With transition-state theory with Eckart tunneling on ωB97M-V//ωB97X-D3(BJ), we obtain for the gas-phase protolysis Ta(OH)2I3 + H2O → Ta(OH)3I2 + HI (remark: this method missed its lab check on rates; overstated, as the saddle lies below the reactants) a log₁₀ reaction probability per collision (100 °C, high-pressure limit) of -3.8, a log₁₀ reaction probability per collision (200 °C, high-pressure limit) of -4.1, a log₁₀ reaction probability per collision (300 °C, high-pressure limit) of -4.3 and a log₁₀ reaction probability per collision (400 °C, high-pressure limit) of -4.4.
Calculations on La on Hf's site next to interstitial Cu in monoclinic HfO2 in P21/c (charge -1, spin 1/2, about C1 symmetry, nucleus: O with 1 Cu at 1.94 Å, 2 Hf at 2.09 to 2.10 Å and 1 La at 2.42 Å, 1.94 Å from the atom with the most spin) with r²SCAN on HSE06 geometries (remark: this charge is never the stable one) yield a C_Q(¹⁷O) of 3.16 MHz and a spin-up minus spin-down electron count in the atom's Voronoi cell of 0.082 electrons.
With r2SCAN meta-GGA, we obtain for a hydroxyl's O at an O vacancy holding two H (charge +2) in a-InGaZnO (In:Ga:Zn = 1:1:4) (remark: such values missed their lab check; a learned potential made the glass; some sites aren't minima in HSE06) a mean magnitude of the ¹⁷O quadrupolar coupling constant C_Q over 6 sites of 5.59 MHz, an unsigned ¹⁷O QCC (C_Q), min. over 6 sites of 4.52 MHz, a greatest magnitude of C_Q = e²qQ/h for ¹⁷O among 6 sites of 6.56 MHz and a spread (1 s.d.) in the absolute value of the nuclear quadrupole coupling constant C_Q of ¹⁷O among 6 sites of 0.66 MHz.
Calculations on the reaction CH3CH(CH2)N* → CH3CH(CH)N* + H* on Co/Si-terminated CoSi2(110) with r²SCAN+rVV10//rev-vdW-DF2 (remark: not checked against measurements) yield an energy of reaction with all species adsorbed separately of 0.04 eV.
Calculations on the aqueous half-reaction [Cu(C₄H₄O₄)(H₂O)₅] + e⁻ ⇌ [Cu(C₄H₄O₄)(H₂O)]⁻ + 4 H₂O (ligand, in any protonation state: succinate) with ωB97M-V/C-PCM//B3LYP-D4 with no outer waters and a literature proton hydration energy (remark: the same calculation in ωB97M-V/SMD missed its lab check) yield a standard reduction potential vs. SHE of 0.26 V.
With harmonic transition-state theory on rev-vdW-DF2, we obtain for the reaction H2O* → OH* + H* on Mo(110) precovered with 1.8 CH2CHCHCH2 per nm² (1.12 nm² cell) (remark: this method missed its lab check on clean surfaces' barriers; the layer has a lower arrangement that the search missed; any barrier to entering the layer is left out) a log10(s_r) at 300 °C, with s_r the reactive sticking coefficient without blocking by the layer of -0.2.
With PBEsol on r²SCAN geometries, we obtain for Ta on Mo's site in Mo3Si in Pm-3n (rich limits set by the pure elements or spontaneous vacancies, ignoring other compounds) (remark: not checked against measurements) a dissolution energy of Ta from bulk Ta (Mo-rich) of -0.20 eV and a dissolution energy of Ta from bulk Ta (Si-rich) of -0.69 eV.
Calculations on a pair made of a cadmium vacancy and fluorine substituting for tellurium in zinc blende cadmium telluride in F4̄3m (lowest-energy structure taken separately for each charge) with DD-r²SCAN (remark: not checked against measurements) yield a relaxation volume in charge state +1 with the Fermi level at the valence band maximum of -5.5 Å³, a relaxation volume at charge +1, Fermi level at the bottom of the conduction band of 7.8 Å³, a lowest (most negative or least positive) strain derivative of the formation energy among defect orientations, (001) biaxial tension, charge state +1, Fermi level at the valence band maximum of -29 meV/%, a max. slope of formation energy vs. (001) biaxial tensile strain across orientational variants of the defect, q = +1, E_F = VBM of 87 meV/%, a strain sensitivity of the defect formation energy under [110] uniaxial tensile stress, signed minimum over orientations (q = +1, Fermi level at VBM) of -19 meV/% and a strain coefficient of the formation energy (tension positive) for uniaxial loading along [110] with free lateral relaxation, most positive over orientations, charge +1, Fermi level at E_V of 83 meV/%.
Calculations on a pair made of nitrogen substituting for oxygen and boron substituting for silicon in hafnium silicate in I4₁/amd (charge +3, spin 1/2, about C1 symmetry, nucleus: O with 1 N at 1.17 Å and 2 Hf at 2.43 to 2.59 Å, 1.17 Å from the atom with the most spin) with r²SCAN on HSE06 geometries yield a C_Q(¹⁷O) of 7.36 MHz and a spin-up minus spin-down electron count in the atom's Voronoi cell of 0.228 electrons.
With HSE06 hybrid DFT, we obtain for a pair made of sulfur substituting for nitrogen and germanium substituting for aluminum in wurtzite aluminum nitride (charge +1, spin 1/2, about Cs symmetry, nucleus: N with 3 Al at 1.88 to 1.92 Å and 1 Ge at 1.90 Å, 1.9 Å from the atom with the most spin, mean of 2 alike) (remark: this charge is never the stable one) an isotropic part of the nitrogen-14 hyperfine tensor of 48.1 MHz, a dipolar hyperfine coupling T of ¹⁴N (A∥ = A_iso + 2T) of 6.02 MHz, a ¹⁴N quadrupole coupling constant e²qQ/h of 1.70 MHz, a quadrupolar asymmetry parameter η_Q of 0.20, a spin-up minus spin-down electron count in the atom's Voronoi cell of 0.124 electrons and a site-projected net spin of s character (PAW sphere) of 0.016 electrons.
With HISS, we obtain for copper substituting for zirconium in baddeleyite (zirconia) (spin state with total moment 1 μB for defect charge 0 and 0 μB for defect charge -1) (remark: the spin is unsure; a lower electronic state was found; such values missed their lab check) a Franck–Condon energy E_FC in final charge state 0, from the ground-state geometry of initial charge state -1 of 1.48 eV, a Huang–Rhys factor S for relaxation in charge state 0 from the geometry of charge state -1 of 37, an accepting-mode phonon energy ħΩ for charge state 0, along the 0/-1 configuration coordinate of 36 meV, a Franck–Condon energy E_FC in final charge state -1, from the ground-state geometry of initial charge state 0 of 1.59 eV, a Huang–Rhys factor S for relaxation in charge state -1 from the geometry of charge state 0 of 38 and an accepting-mode phonon energy ħΩ for charge state -1, along the 0/-1 configuration coordinate of 38 meV.
Calculations on a Ga atom (bonded to 5 O at 1.84 to 2.29 Å) (the higher in coupling of 2 such) in a-InGaZnO (In:Ga:Zn = 2:3:1) (pristine, quenched model 7) with LAK on r²SCAN geometries (remark: such values missed their lab check; a learned potential made the glass) yield a ⁷¹Ga C_Q of 18.6 MHz.
Calculations on crystalline InAlP₂ (P-4m2) with 6.8×10²⁰ cm⁻³ of Be impurities at 6.25% In-site occupancy (atomically ordered alloy, neutral dopants on a regular lattice, r2SCAN cell of the dopant-free crystal, SOC off) with LAK on r²SCAN geometries (remark: not checked against measurements) yield a doped-to-undoped band velocity ratio at the Fermi surface, corrected for supercell band folding of 0.99, a spectral weight of the unfolded band at the Fermi surface of 97 %, a Be character of the band at the Fermi surface of 0.8 % and a projection of the pristine host band onto the atom the dopant replaces, at the Fermi surface of 1.1 %.
Calculations on a Ga atom (bonded to 5 O; 3.73 Å from the defect) at interstitial H (charge -1; as a hydroxyl; nearest metals Ga at 2.4 Å, In at 2.6 Å, Ga at 2.7 Å, Ga at 2.8 Å and Ga at 3.1 Å) in amorphous In-Ga mixed oxide with a molar In-to-Ga ratio of 1:2 with r2SCAN meta-GGA (remark: such values missed their lab check; a learned potential made the glass; metals trap two of the electrons, and in HSE06 such forms are almost never as stable as charge +1; includes a lasting rearrangement of the glass) yield a ⁷¹Ga C_Q of -7.5 MHz and a η_Q of 0.65.
Calculations on the recoil ejection of Si(OH)2 from the surface of rearranged form of amorphous SiO2 with OH, then modified (added HF: 0.7 per nm²) (kick along the outward normal to the group Si(OH)2 as a whole, which has 2 Si-O bonds to the surface and whose Si lies 2.52 Å below the highest atom, 1.45 nm² cell at 0 K, one trajectory after a recoil of 16.64 eV, the departing fragment being the kicked atoms with any ligands that hung on them, less any that have broken away) with r²SCAN molecular dynamics (remark: a learned potential made the glass) yield a fragment magnetic moment from atomic-sphere integration, t = 7.54 fs of 0.00 μ_B, a fragment magnetic moment from atomic-sphere integration, t = 15.09 fs of 0.00 μ_B, a fragment magnetic moment from atomic-sphere integration, t = 24.29 fs of 0.00 μ_B, a fragment magnetic moment from atomic-sphere integration, t = 36.28 fs of 0.00 μ_B, a fragment magnetic moment from atomic-sphere integration, t = 48.28 fs of 0.00 μ_B and a fragment magnetic moment from atomic-sphere integration, t = 63.28 fs of 0.00 μ_B.
Calculations on gold substituting for calcium in calcium fluoride in Fm3̄m with DD-RSH-CAM yield a nearest-neighbour distance d_NN of Au (neighbour: Ca), charge -4 of 2.80 Å and a distance of the Au atom from the lattice site, charge -4 of 1.15 Å.
Calculations on the reaction In-O + NH3 → In-NH2 + H-O of one molecule with one In-O bond in glassy In₂O₃ (at one 2.1 Å bond picked for a low transition state, with the attacked In bonded to 5 O, and the leaving O to 4 In at angles of 109°, 122° and 123° to the bond, at the transition state) with r²SCAN+rVV10 (remark: a learned potential made the glass; other bonds change too; leaves out any barrier to the bond's final parting) yield an imaginary frequency (rest of the glass fixed) of 319 cm^-1, a separation between the In under attack and the departing O of 2.36 Å, a r(In_attacked–N_molecule) of 2.58 Å, a d(N_molecule–H_transferred) of 1.24 Å and an O···H distance (leaving atom to transferred atom) of 1.18 Å.
With optB88-vdW//rev-vdW-DF2, we obtain for Ir(EtCp)(cod) adsorbed on Ir(111) precovered with 5.6 CO per nm² (1.61 nm² cell, cod: 1,5-cyclooctadiene) (remark: the same calculation in rev-vdW-DF2 missed its lab check on clean surfaces) an adsorbate binding energy (negative = attractive) of -1.66 eV and a coverage-induced change in adsorption energy from the clean surface (positive if weaker) of -0.20 eV.
With r²SCAN ΔSCF on r²SCAN+rVV10 geometries, we obtain for an F atom (bonded to 3 Zn of the surface) of reacted MoF6 (split into F5MoO (with O from the slab, on Zn) and F (on Zn)) on bare wurtzite ZnO(101̄0) surface (θ = 0.75 nm⁻²) (remark: not checked against measurements; other products may be lower) a F 1s binding energy shift relative to F bonded to Mo in gas-phase MoF₆ of -2.81 eV, an initial-state contribution to the F 1s core-level shift relative to F bonded to Mo in gas-phase MoF₆ of -1.60 eV and a F 1s core-level shift minus its initial-state part, relative to F bonded to Mo in gas-phase MoF₆ of -1.21 eV.
Calculations on substitutional Zn on an Al site near the amorphous Al₂O₃/amorphous InGaZn₄O₇ interface (5.1 Å from interface 2 in a-Al₂O₃, coordinated by 5 O) with TASK (remark: one site in one model; shallow levels aren't counted; includes a wider rearrangement of the stack) yield a stable defect charge at E_F − E_V = 0, with E_V that of a-InGaZn₄O₇ of 1 e and a stable charge q with the Fermi energy at the amorphous InGaZn₄O₇ conduction-band edge of -1 e.
Calculations on the aqueous cleavage of the Si-C bond of SiF₃-C₂H₅ (a cluster model of a low-k film, as made or after a plasma) by water (associative pathway in pure water, 3 extra explicit H2O) with ωB97M-V/SMD//B3LYP-D4 (remark: this method missed its lab check) yield a relative electronic energy of the pre-reactive complex (separated reactants set to zero) of -20.0 kJ/mol, a ΔE‡_el (separated reactants → TS1, Si-O bond formation) of -10.1 kJ/mol, an adduct-intermediate electronic energy measured from the reactants at infinite separation of -19.6 kJ/mol, a ΔE_el(TS2, Si–C cleavage + 2 H transfers) vs. separated reactants of 104.6 kJ/mol and an electronic energy of the post-reaction complex with respect to the separated reactants of -98.2 kJ/mol.
Calculations on the cleavage of the Nb-N bond by aqueous F⁻ in the NbO(OH)₂-NHNbO(OH)₂ cluster model of an oxidized Nb nitride surface (1 M etchant, 3 more waters treated explicitly, bond from the metal to the incoming group forms first) with PBE0-D3(BJ)/SMD//B3LYP-D4 (remark: this method missed its lab check; the metal has fewer neighbors than in many solids, so may react far more easily than its film; the metal may hold too few waters; ωB97M-V's barriers on metals are below measured ones; forms with a further bridge, which can be much lower, were left out) yield a Gibbs free energy barrier at 25 °C (largest rise from the reactants or any preceding minimum) of 28.6 kJ/mol and a log10 of the reaction rate per bond in 1/s from the Eyring equation at 25 °C with 1 M etchant of 7.8.
With optB88-vdW on rev-vdW-DF2 geometries, we obtain for an ordered monolayer of the amine C6H7N (R-NH2 → RNH2*, R = phenyl) on clean (100) facet of MgO (3.25 molecules/nm², 2 per cell) (remark: this kind of calculation missed its lab check; such changes were mostly too negative) a ΔWF upon coating (vacuum-level offset, band bending not included) of -0.61 eV.
With r²SCAN+rVV10 + spin-orbit coupling, we obtain for Ag-for-N substitution in a suspended h-BN monolayer (remark: such values missed their lab check) an ε(2+/+) − E_v of -1.15 eV, a (+2/+1) charge transition level relative to the vacuum level of -7.19 eV, an ε(+/0) − E_v of 1.02 eV, a (+1/0) charge transition level relative to the vacuum level of -5.02 eV, an acceptor ionization energy (0/-) of 4.56 eV and a (0/-1) charge transition level relative to the vacuum level of -1.48 eV.